Calculated properties

Q: What does optB88-vdW on rev-vdW-DF2 geometries give for an ordered monolayer of the sulfonic acid C6H6O3S (R-SO3H → RSO3* + H*, R = phenyl, H* on a surface anion) on unmodified WO3(001) in the monoclinic phase (1.84 molecules per square nanometre, with 1 in the computational cell) (remark: this kind of calculation missed its lab check; such changes were mostly too negative; protons moved, so the layer isn't quite the equation's product)?
A: The change in work function on coating (the step in the vacuum level, with no band bending) is -1.45 eV.

Task: estimate the r2SCAN-D4/SMD//B3LYP-D4 result for the aqueous cleavage of the Ti-N bond of Ti(OOH)(OH)2-NHTi(OH)3 (a cluster model of titanium nitride in peroxide) by acid hydrolysis with H3O⁺ (hydrolytic pathway, 1 M etchant, 3 added explicit waters) (remark: this method missed its lab check; includes the metal's uptake of water; the metal may hold too few waters; forms with a further bridge, which can be much lower, were left out).
Answer: Gibbs energy of the reactant complex relative to the separated reactants (25 °C) -10.8 kJ/mol, Gibbs energy of the transition state relative to the separated reactants (Ti-N breaks, 25 °C) 21.6 kJ/mol and Gibbs energy of the product complex relative to the separated reactants (25 °C) -72.1 kJ/mol

Q: What does HSE06-D3(BJ)//r2SCAN+rVV10 give for the reaction O-H* + Mo(C6H6)2 → O-Mo(C6H6)(C6H6·H)* on β-Si3N4(0001) surface terminated with 6.0 OH nm⁻² and 6.0 NH nm⁻² (A = 1.50 nm² per cell) (remark: not checked against measurements; a structure isn't fully relaxed; the slab has a lower form)?
A: The reaction energy (from the separated reactants to the adsorbed products) is -0.16 eV.

Task: estimate the RPBE result for WSi2 (tungsten disilicide) (I4/mmm) (C11b-type, under equal biaxial tensile strains in (110), zero stress normal to the plane) (remark: not checked against measurements; in r2SCAN an instability sets in before the peak).
Answer: ideal biaxial strength (first peak of the true stress) 32.7 GPa and engineering biaxial strain at the peak stress 14 %

Q: What does ωB97M-V/SMD//B3LYP-D4 give for the aqueous cleavage of the Si-Cl bond of Si(OSiH3)3-Cl (a cluster model of SiO2 with leftover Cl) by HF (extra explicit H2O: 3, etchant: 1 mol/L, pathway: direct, no adduct) (remark: this method missed its lab check)?
A: The Gibbs energy barrier at 25 °C (largest rise from the reactants or any minimum reached first) is 50.9 kJ/mol, the log10 of the Eyring rate per bond in s⁻¹ (25 °C, 1 mol/L of etchant) is 3.9 and the log10 of the second-order Eyring rate constant per bond in L mol⁻¹ s⁻¹ (25 °C, dilute limit) is 3.9.

Q: What does rev-vdW-DF2 give for substitutional Ru on the Se site in freestanding 2H-WSe2 monolayer (remark: such values missed their lab check)?
A: The transition level above valence band (+1/0) is 0.06 eV, the transition level below conduction band (+1/0) is 1.54 eV, the transition level relative to the vacuum level (+1/0) is -5.25 eV, the transition level above valence band (0/-1) is 1.22 eV, the transition level below conduction band (0/-1) is 0.37 eV and the transition level relative to the vacuum level (0/-1) is -4.09 eV.

Task: estimate the r2SCAN on r2SCAN+rVV10 geometries result for an S atom (in F3S; bonded to 3 F, and to 3 Ir of the surface) of reacted SF4 (split into F3S (on Ir) and F (on Ir)) on bare Ir(111) (coverage 0.98 per nm²) (remark: other products may be lower).
Answer: Bader charge of S (ground state) 1.68 e, Bader charge of S (with the core hole, counting its charge) 1.03 e and adsorbate's gain of Bader electrons with the core hole (which overstates the charge transfer) 1.14

Task: estimate the r2SCAN + T-matrix and Boltzmann transport result for antimony substituting for silicon in zinc blende Ge0.5Si0.5 (modeled as ordered, charge state q = +1, no phonon scattering by electrons or holes) (remark: this method missed its lab check on dopants that give free carriers; the real, disordered material conducts heat much less well).
Answer: lattice thermal conductivity at 300 K (1e17 defects/cm³) 127 W/(m K), lattice thermal conductivity at 300 K (1e18 defects/cm³) 122 W/(m K), lattice thermal conductivity at 300 K (1e19 defects/cm³) 97.6 W/(m K), lattice thermal conductivity at 300 K (1e20 defects/cm³) 52.6 W/(m K) and lattice thermal conductivity at 300 K (1e21 defects/cm³) 19.6 W/(m K)

Task: estimate the transition-state theory on optB88-vdW//r2SCAN+rVV10 result for the reaction C4H9S* + H2 → BuSH + H* at a full inhibitor layer of butanethiol (bound by BuSH + OH* → C4H9S* + H2O; 3.0 per nm²) on hydroxylated monoclinic ZrO2(-111) facet bearing 4.5 bridging OH groups per square nanometer (1.33 nm² slab cell, gas phase at 10 Pa) (remark: r2SCAN+rVV10 missed its lab check on layers' densities and losses; a higher saddle may lie on the way; the loss may only thin the layer; the reference surface relaxed to a lower form; the surface rearranged as it relaxed).
Answer: log10 of the net rate per site in s⁻¹, ignoring competing reactions (150 °C) -15.8, log10 of the net rate per site in s⁻¹, ignoring competing reactions (250 °C) -11.2, log10 of the net rate per site in s⁻¹, ignoring competing reactions (350 °C) -8.2 and log10 of the net rate per site in s⁻¹, ignoring competing reactions (450 °C) -6.0

Q: What does PBEsol on HSE06 geometries give for an oxygen vacancy defect paired with nitrogen substituting for oxygen in InGaZnO4 (IGZO) (P2/m) (Ga and Zn ordered in rows, charge 0, spin 1/2, on the O site with 2 Ga and 2 Zn at a mean 1.99 Å and the O site with 2 Ga and 2 Zn at a mean 2.03 Å, about C1 symmetry, nucleus: In with 6 O at 2.14 to 2.22 Å, 3.6 Å from the atom with the most spin) (remark: this charge is never the stable one; the sign means little, as η is near 1)?
A: The quadrupole coupling eQVzz/h of ¹¹⁵In is 146 MHz.

Task: estimate the LDA result for monoclinic (P21/c) HfO2 with uncompensated vacancies on 3.12% of the O sites (clamped to the polar phase's (111) plane at 0% biaxial strain, in its own lowest orientation, Hf32O62 cell) (remark: not checked against measurements; the monoclinic phase is strongly distorted).
Answer: shortest edge of the pseudocubic cell 5.012 Å, middle edge of the pseudocubic cell 5.120 Å and longest edge of the pseudocubic cell 5.311 Å

Q: What does ωB97M-V//r2SCAN+rVV10 give for the reaction Hf(CH3)* + F* + CH4(g) → Hf(CH3)2* + HF(g) at a top Hf atom (originally bonded to 6 F) on amorphous HfOF2 (surface area of 1.39 nm² per cell) (remark: not checked against measurements; one site of one small amorphous model)?
A: The reaction energy of the ligand's uptake is 2.51 eV.

Task: estimate the transition-state theory on optB88-vdW//r2SCAN+rVV10 result for the reaction O-H* + SiH2I2 → O-SiH2I* + HI at a full inhibitor layer of (dimethylamino)trimethylsilane (bound by SiMe3(NMe2) + H* → SiC3H9* + C2H7N; 0.7 per nm²) on methyl-terminated amorphous SiO2 with residual OH (2.8 Si-CH3 and 1.4 OH per nm²), a model of SiOCH (1.45 nm² slab cell, gas phase at 10 Pa) (remark: not checked against measurements; one patch of a glass that a learned potential made; the slab may have a lower form; with estimated vibrations).
Answer: log10 of the net rate per site in s⁻¹, ignoring competing reactions (250 °C) -8.2, log10 of the net rate per site in s⁻¹, ignoring competing reactions (400 °C) -6.6 and log10 of the net rate per site in s⁻¹, ignoring competing reactions (550 °C) -5.5

Task: estimate the r2SCAN with HSE06 band edges result for boron substituting for gallium in CuAu-I Ga0.5Al0.5As (alloy with an ordered atomic arrangement).
Answer: only stable charge 0.00 e

Q: What does r2SCAN+rVV10 give for zinc blende AlN with Hf on 12.5% of the cation sites and compensating vacancies on 4.17% of the cation sites (stress-free, one quasi-random Al40Hf6N48 cell)?
A: The mean Bader charge of Hf is 2.36 e, the mean Bader charge of Al is 2.49 e and the mean Bader charge of N is -2.37 e.

Task: estimate the CCSD(T)//PBE0-D3(BJ) result for the gas-phase reaction Sb(NHtBu)3 → Sb(NH2)(NHtBu)2 + Me2C=CH2 (remark: not checked against measurements).
Answer: activation enthalpy at 298 K (one step) 273.7 kJ/mol

Task: estimate the ωB97M-V//ωB97X-D3(BJ) result for the gas-phase dissociative electron attachment e⁻ + Ir(acac)(CO) → Ir(CO)⁻ + acac (acac: acetylacetonato) (remark: not checked against measurements).
Answer: thermochemical threshold energy at 0 K 2.62 eV

Task: estimate the CCSD(T)//ωB97X-D3(BJ) result for the gas-phase ion-pair dissociation e⁻ + RuOI → RuI⁺ + O⁻ + e⁻ (remark: not checked against measurements; some of this molecule's thresholds have a large triples correction; a ground state's spin is unsure).
Answer: thermochemical threshold energy at 0 K 11.16 eV

Q: What does PBE0-D3(BJ)//ωB97X-D3(BJ) give for the gas-phase dissociation B(OEt)3 → B(OEt)2 + OEt (remark: not checked against measurements; a structure keeps a stray imaginary mode)?
A: The bond dissociation energy at 0 K is 5.49 eV.

Q: What does r2SCAN+rVV10 give for a Pca2_1 HfO2 (111) slab in vacuum (8 cation layers) (polar axis ∥ c, H2O adsorbed on both sides (4 per side per 45 Å² cell), the positive side losing 1 H⁺ per cell to the negative side) (remark: not checked against measurements)?
A: The mean cation Bader charge in cation layer 7 (counted from the polarization's positive face) is 2.66 e and the mean cation Bader charge in cation layer 8 (counted from the polarization's positive face) is 2.66 e.

Task: estimate the PBE0-D3(BJ)//ωB97X-D3(BJ) result for the gas-phase ion-pair formation e⁻ + nPr → CH3CH2CH⁺ (rearranged) + H⁻ + e⁻ (parent molecule: propyl radical) (remark: not checked against measurements).
Answer: thermochemical threshold energy at 0 K 10.28 eV

Q: What does harmonic transition-state theory on rev-vdW-DF2 give for the decomposition of adsorbed cyclo[C(CH2CH3)(SiH)CHCHCHCH] to surface-bound ethylcyclopentadienyl and SiH on the silicon-terminated (011) face of IrSi (lattice constants b < a < c) (remark: this method missed its lab check on barriers; no saddle, as the path falls straight to the products)?
A: The log10 of the forward rate constant in s⁻¹ (200 °C) is 7.6, the log10 of the forward rate constant in s⁻¹ (300 °C) is 8.5, the log10 of the forward rate constant in s⁻¹ (400 °C) is 9.2 and the log10 of the backward rate constant in s⁻¹ (300 °C, per site at unit coverages) is 9.3.

Q: What does RPBE//rev-vdW-DF2 give for the reaction (EtCp)* → cyclo[C(CHCH3)CHCHCHCH]* + H* on Ru/Si-terminated CsCl-type RuSi(110) (remark: not checked against measurements)?
A: The reaction energy (each species adsorbed separately) is 0.25 eV.

Q: What does r²SCAN give for H interstitial near the interface of noncrystalline SiO2 on noncrystalline InGaZnO4 (model 2) (d = 0.2 Å from interface 1 into a-InGaZnO4, bonding: 1 O (q = +1), 1 In + 1 Zn (q = -1), EF = VBM of a-InGaZnO4, reference: molecular H2) (remark: one site in one model; not checked against measurements)?
A: The formation energy (charge -1) is 2.32 eV.